With LAK on r2SCAN geometries, we obtain for an In atom (bonded to 6 O; to 7 O without the defect; 3.93 Å from the defect) at interstitial H (charge +1; as a hydroxyl; nearest metals Ga at 2.5 Å, Ga at 2.6 Å, Ga at 2.6 Å, In at 2.8 Å and In at 2.9 Å) in amorphous In-Ga mixed oxide with a molar In-to-Ga ratio of 2:1 (remark: such values missed their lab check, which had only other elements; a learned potential made the glass) a ¹¹⁵In C_Q of -144 MHz. Calculations on an In atom (bonded to 5 O and 1 H; to 6 O without the defect; 2.14 Å from the defect) at an O vacancy holding two H (charge +2; as one H on metal and a hydroxyl; the missing O was bonded to 2 In and 1 Ga; nearest metals Ga at 1.8 Å, In at 2.1 Å, In at 3.0 Å, Ga at 3.7 Å and Ga at 3.7 Å) in InGaZnO<sub>4</sub> in the amorphous phase with r²SCAN (remark: such values missed their lab check, which had only other elements; a learned potential made the glass) yield a ¹¹⁵In C_Q of -304 MHz and a quadrupolar asymmetry parameter η<sub>Q</sub> of 0.46. With r²SCAN, we obtain for an In atom (bonded to 6 O; 3.87 Å from the defect) at interstitial H (charge -1; as H on metal; nearest metals In at 1.8 Å, In at 2.1 Å, Zn at 2.6 Å, Ga at 3.1 Å and In at 3.2 Å) in amorphous In-Ga-Zn oxide (In:Ga:Zn = 3:1:2) (remark: such values missed their lab check, which had only other elements; a learned potential made the glass; usually not the lowest form at this charge) a ¹¹⁵In C_Q of 63 MHz and a quadrupolar asymmetry parameter η<sub>Q</sub> of 0.61. With LAK on r2SCAN geometries, we obtain for an In atom (bonded to 6 O; 3.88 Å from the defect) at interstitial H (charge -1; as H on metal; nearest metals In at 1.8 Å, In at 2.2 Å, In at 2.5 Å, In at 3.0 Å and In at 3.1 Å) in amorphous In-Ga mixed oxide with a molar In-to-Ga ratio of 3:1 (remark: such values missed their lab check, which had only other elements; a learned potential made the glass; usually not the lowest form at this charge) a ¹¹⁵In C_Q of -172 MHz.